{"formula": "ordered W₀.₅Mo₀.₅O₂", "case": "Cr(Mo) in a sheet, 1 in every 6 substituted", "xc": "r²SCAN", "remark": "doubtful", "energy of substitution [eV]": 0.87}